Comparing methods with experiment: density

Cu2S (P63/mmc)
- calculated, HSE06+D3: 6.2 g/cm³
- measured: 5.6 g/cm³ (hexagonal chalcocite, pycnometric)
- measured: 5.8 g/cm³ (hexagonal chalcocite, pycnometric)
- measured: 5.79 g/cm³ (hexagonal chalcocite, X-ray)

sarcopside-type Co3(PO4)2 (P21/c)
- calculated, r2SCAN+U: 4.18 g/cm³
- measured: 3.8 g/cm³ (monoclinic)

KLaO2 (R-3m)
- calculated, r2SCAN+rVV10: 4.76 g/cm³
- calculated, GGA-PBEsol: 4.788 g/cm³
- calculated, HSE: 4.69 g/cm³
- calculated, r²SCAN: 4.69 g/cm³
- calculated, LDA: 4.965 g/cm³
- measured: 4.68 g/cm³ (α-NaFeO2 type, powder, directly measured, not X-ray density)
- measured: 4.72 g/cm³ (α-NaFeO2 type, X-ray density)

Tl2SiS3 (P-1)
- calculated, GGA-PBE: 5.05 g/cm³
- calculated, optB86b-vdW: 5.65 g/cm³
- calculated, r2SCAN+rVV10: 5.71 g/cm³
- calculated, r²SCAN: 5.42 g/cm³
- calculated, rev-vdW-DF2: 5.6 g/cm³
- measured: 5.62 g/cm³ (triclinic, calculated from lattice parameters, X-ray)
- measured: 5.57 g/cm³ (triclinic, calculated from lattice parameters, X-ray)

Tl2SiSe3 (P-1)
- calculated, HSE: 5.934 g/cm³
- calculated, r2SCAN+rVV10: 6.53 g/cm³
- calculated, r²SCAN: 6.21 g/cm³
- calculated, HSEsol: 6.57 g/cm³
- calculated, GGA-PBEsol: 6.64 g/cm³
- measured: 6.49 g/cm³ (triclinic, X-ray density)

TaP2 (C2/m)
- calculated, r2SCAN+rVV10: 8.49 g/cm³
- calculated, GGA-PBE: 8.361 g/cm³
- calculated, r²SCAN: 8.44 g/cm³
- calculated, GGA-PBEsol: 8.631 g/cm³
- measured: 8.41 g/cm³ (NbAs2 type)

ferroelectric LiTaO3 (R3c)
- calculated, r2SCAN+U: 7.45 g/cm³
- calculated, PBE0: 7.46 g/cm³
- calculated, HSE: 7.455 g/cm³
- calculated, GGA-PBE: 7.232 g/cm³
- calculated, r²SCAN: 7.45 g/cm³
- measured: 7450 kg/m³, or 7.45 g/cm³ (single crystal, trigonal 3m)
- measured: 7.454 g/cm³ (trigonal, 298 K, X-ray density)

cubic K2ReBr6 (Fm-3m)
- calculated, GGA-PBE: 4.11 g/cm³
- measured: 4.4 g/cm³ (J1_1 type, X-ray density)

Cs13Nb2In6As10 (P-1)
- calculated, r2SCAN+rVV10: 4.83 g/cm³
- measured: 4.874 g/cm³ (triclinic, calculated from X-ray cell)

Li6BeZrF12 (I41/amd)
- calculated, r²SCAN: 3.12 g/cm³
- measured: 3.06 g/cm³ (single crystal, X-ray density)

Y5Ge3 (P63/mcm)
- calculated, GGA-PBE: 5.44 g/cm³
- calculated, revTPSS: 5.57 g/cm³
- calculated, r2SCAN+rVV10: 5.52 g/cm³
- calculated, GGA-PBEsol: 5.65 g/cm³
- calculated, r²SCAN: 5.46 g/cm³
- measured: 5.4 g/cm³ (hexagonal)
- measured: 5.57 g/cm³ (Mn5Si3 type, X-ray diffraction)

orthorhombic MgSiN2 (Pna21)
- calculated, r²SCAN: 3.15 g/cm³
- calculated, GGA-PBE: 3.081 g/cm³
- calculated, r2SCANh: 3.17 g/cm³
- calculated, LDA: 3.197 g/cm³
- calculated, GGA-PBEsol: 3.132 g/cm³
- measured: 3.12 g/cm³ (X-ray density, X-ray powder diffraction)
- measured: 3140 kg/m³, or 3.14 g/cm³ (ceramic, 300 K)